DFT results

GGA-PBEsol run on Al₈C₃N₄ (No. 166), chlorine substituting for nitrogen (site 2 of 2), 1 out of 12 finished: density of states N(E) averaged over approximately E_F ± 0.4 eV = 0.131 states/eV per atom